Simulation summary

SevenNet-l3i5 (machine-learned potential) predicts that Hf3Ga2 [P4/mbm] has a stiffness matrix element C44 of 44.78 GPa, a Hill-averaged Poisson ratio of 0.367, an isotropic aggregate VP of 3.928 km s⁻¹, a polycrystalline transverse sound velocity of 1.799 km s⁻¹ and a Debye temperature from elastic constants of 224.6 K.
PET-OMat-S (machine-learned potential) gives SrAu5 [P6/mmm] a stiffness matrix element C44 of 18.92 GPa, a Hill-averaged Poisson ratio of 0.398, an isotropic aggregate VP of 2.877 km s⁻¹, a polycrystalline transverse sound velocity of 1.184 km s⁻¹ and a Debye temperature from elastic constants of 142.6 K.